Simulation summary

With PBEsol on HSE06 geometries, we obtain for Zr replacing Hf paired with La replacing Hf (Zr_Hf–La_Hf) in hafnia (Pca21) (charge 0, spin 1/2, about C1 symmetry, nucleus: Hf with 7 O at 2.01 to 2.32 Å, 2.09 Å from the atom with the most spin) (remark: a lower, rearranged state exists; the electron may be partly the host's own; the isotropic part lacks core polarization) an isotropic hyperfine coupling constant of ¹⁷⁷Hf of -15.5 MHz and a dipolar ¹⁷⁷Hf hyperfine coupling constant T (A∥ = a_iso + 2T) of -0.79 MHz. With ωB97X-D3(BJ), we obtain for the reactant-complex minimum on the gas-phase potential energy surface for MoCl5 + SiH3OH → Mo(OSiH3)Cl4 + HCl (doublet; second reactant: a molecular model of a lone silanol, in its smallest model; surface modeled: silica) a ΔS(298 K, 1 bar) relative to separated reactants of -164.0 J/(mol K), a Hirshfeld group charge Q of the atoms originating from the first reactant of -0.11 e and a net unpaired spin population on the atoms from the first reactant of 1.00. With LDA, we obtain for rock salt ZnS with Ca on 33.3% of the cation sites (stress-free, one quasi-random Zn32Ca16S48 cell) (remark: not checked against measurements) a lattice parameter a of 5.258 Å. Calculations on the reaction AlH3(N(CH3)3)* → AlH2(N(CH3)3)* + H* on Al/Sc-terminated Al3Sc(111) precovered with 3.4 N(CH3)2 per nm² (surface cell area 1.16 nm²) with harmonic transition-state theory on r2SCAN+rVV10//rev-vdW-DF2 (remark: the same calculation in rev-vdW-DF2 missed its lab check on clean surfaces' barriers; the layer rearranges into a higher form than its reference, and a lower one may exist; an adsorbed state may be short-lived; may be too fast, as any rise to the separated fragments isn't counted) yield a log10 of the rate constant of the forward reaction in s⁻¹ at 200 °C of 12.5, a log10 of the rate constant of the forward reaction in s⁻¹ at 300 °C of 12.6 and a log10 of the rate constant of the forward reaction in s⁻¹ at 400 °C of 12.7. With RPBE//rev-vdW-DF2, we obtain for the decomposition of SiHCH2CHCH2* into SiCH2CHCH2* and H* over Ni/Si-terminated NiSi(010) (lattice constants ordered b < a < c) an ETS − EIS, with the adsorbed reactant as initial state of 0.64 eV. Calculations on polar orthorhombic (Pca21) HfO2 with Sn on 6.25% of the cation sites ((111) film at -2% biaxial strain, one quasi-random Hf30Sn2O64 cell) with r2SCAN+rVV10 yield an average first-shell bond length of Sn of 2.108 Å. With RPBE on r2SCAN geometries, we obtain for Pd on Ti's site in TiAlN2 (I41/amd) (an ordered alloy) (remark: not checked against measurements) a dissolution energy of Pd with elemental bulk Pd and Ti as reference states of 5.75 eV. Calculations on the reaction SiH3CH3* → SiH2CH3* + H* on Si-terminated NiSi2(111) precovered with 15.6 Ni per nm² (1.15 nm² cell) with r2SCAN+rVV10//rev-vdW-DF2 (remark: the same calculation in rev-vdW-DF2 missed its lab check on clean surfaces' barriers; it binds differently on the clean surface; the top lies below the separated reactants or products) yield a transition-state destabilization relative to the clean surface, both energies referenced to the gas (positive = less stable) of -2.37 eV. Calculations on the Ga self-interstitial paired with B replacing Ga (Ga_i–B_Ga) in wurtzite gallium nitride (P63mc) (charge 0, spin 1/2, about Cs symmetry, nucleus: N with 4 Ga at 1.94 to 1.95 Å, 3.74 Å from the atom with the most spin, mean of 2 alike) with PBEsol on HSE06 geometries yield an isotropic ¹⁴N hfcc of 10.4 MHz, a nitrogen-14 anisotropic hyperfine parameter (A∥ − a)/2 of 1.33 MHz, an e²Qq/h (¹⁴N) of 0.43 MHz and an atomic spin population (Voronoi partitioning) of 0.029 electrons. Calculations on an O atom (bonded to 2 In, 1 Ga and 1 Zn; 2.83 Å from the defect) at an O vacancy holding one H (charge +1; as H on metal; the missing O was bonded to 2 In and 1 Ga; nearest metals In at 2.1 Å, In at 2.3 Å, Ga at 2.7 Å, Zn at 3.0 Å and Ga at 3.2 Å) in amorphous phase of In-Ga-Zn-O with 2:1:3 cation stoichiometry with r2SCAN (remark: such values missed their lab check; a learned potential made the glass; includes a lasting rearrangement of the glass) yield a C_Q (e²qQ/h) of ¹⁷O of -3.38 MHz and an electric field gradient asymmetry parameter of 0.11. Calculations on interstitial hydrogen close to the interface of a-SiO2 on 1L MoS2 (depth 0.4 Å in 1L-MoS2 (from interface 1), 1 O neighbours at q = +1, 1 H neighbours at q = -1) with TASK (remark: one site in one model; includes a wider rearrangement of the stack; the defect moves or rebonds away from this site; its depth differs with its charge; the same calculation in HSE06 missed its lab check) yield a U_eff = E(q+1) + E(q−1) − 2E(q) at q = 0 of -0.71 eV. Calculations on the reaction Rh(C2H4)2(acac)* → Rh(C2H4)(acac)* + C2H4* on Rh(211) precovered with 5.6 CH3 per nm² (1.78 nm² cell, acac: acetylacetonate) with harmonic transition-state theory on RPBE//rev-vdW-DF2 (remark: DFT didn't follow the whole path; may be too fast, as any rise to the separated fragments isn't counted; the reactant is unbound in this method, so this means little) yield a log10 of the rate constant of the forward reaction in s⁻¹ at 200 °C of 8.4, a log10 of the rate constant of the forward reaction in s⁻¹ at 300 °C of 9.2 and a log10 of the rate constant of the forward reaction in s⁻¹ at 400 °C of 9.8.